First-principles data

## HfTaPdSb3 (I2_12_12_1)
DFT (LDA) results
remark: doubtful
ΔH_mix relative to Ta2PdSb3 (P-4m2) and Hf2PdSb3 (P-4m2): 7.566 meV atom⁻¹